When Sr$_{4}$Au$_{3}$Zn (space group Pmm2, #25) is calculated with DFT-r2SCAN, the bandwidth of hyperbolic dispersion is 0.00 eV.